Calculated properties

Y2Au2In [P4/mbm], 197Au Mössbauer effect; r2SCAN; Mössbauer quadrupole splitting of gold: 2.14 mm/s; principal component of the electric field gradient at the gold site: 18.7 ×10²¹ V/m²; EFG asymmetry parameter η at the Au site: 0.71